compound	symmetry	system	theory	remark	result
HfPd2Au	Fmmm	-	PET-OMAD-S (machine-learned potential)	-	volume 16.2 Å³ per atom
CsYHgBr6	P312	-	r2SCAN	without LO-TO splitting	top optical phonon 196 cm⁻¹
AlGa4P2As3	R3m	-	HSE06	doubtful: it includes the strain energy of another functional's geometry	energy of formation -0.52 eV per atom
AlCuAg	P-3m1	-	rVV10	-	density of states within about 0.2 eV of the Fermi level 0.225 states/eV per atom
Mg2Hg2TeSe3	Cm	-	optB86b-vdW	doubtful: it includes the strain energy of another functional's geometry	energy of formation -0.62 eV per atom
CuAuZnGeSe4	I-4	-	r2SCAN0	-	theoretical smallest direct gap 1.671 eV
SrAuSn	P63/mmc	on the lattice of BaAuSn	r2SCAN+rVV10	-	density of states within about 0.2 eV of the Fermi level 0.779 states/eV per atom
Sc2InN3	Immm	-	r2SCAN	-	volume 11.9 Å³ per atom